DFT results

DD-r2SCAN run on alpha-quartz SiO2 (space group P3221), interstitial K, net spin 0 μB at charge +1 and 1 μB at charge 0 (remark: one charge is never the lowest (negative U); one vibration describes it poorly; from an extrapolated curve; such values missed their lab check) finished: Huang–Rhys factor on the q = 0 potential energy surface, starting from the q = +1 structure = 160
DFT (r2SCAN) run on monoclinic hafnium oxide, Re atom occupying a Hf lattice site, total magnetization (μB): 2 for q = -1, 3 for q = -2 (remark: a lower electronic state was found; one charge is never the lowest (negative U); the spin is unsure; one vibration describes it poorly; such values missed their lab check) finished: Huang–Rhys factor on the q = -1 potential energy surface, starting from the q = -2 structure = 87, effective harmonic phonon energy of the q = -1 potential energy curve in the -1/-2 configuration coordinate diagram = 22 meV, effective harmonic phonon energy of the q = -2 potential energy curve in the -1/-2 configuration coordinate diagram = 18 meV
hybrid DFT (HSE06) run on β-Si3N4 (space group P63/m), P on Si's site next to interstitial H, net spin 0 μB at charge +2 and 1 μB at charge +1, in a metastable form at charge +2 (remark: a lower electronic state was found; it has rearranged away from the named sites; one charge is never the lowest (negative U); the pair isn't bound at some charges; one vibration describes it poorly; such values missed their lab check) finished: Huang–Rhys factor on the q = +2 potential energy surface, starting from the q = +1 structure = 14, effective harmonic phonon energy of the q = +2 potential energy curve in the +2/+1 configuration coordinate diagram = 342 meV, effective harmonic phonon energy of the q = +1 potential energy curve in the +2/+1 configuration coordinate diagram = 65 meV